hexagonal CrS (chromium monosulfide) (P6₃/mmc, No. 194), +2.4% biaxial strain in (0001), no Poisson relaxation by PBEsol+DMFT -> maximum dynamically screened moment of a d shell in the paramagnetic state 3.217 Bohr magnetons, largest instantaneous d-shell magnetic moment 3.492 Bohr magnetons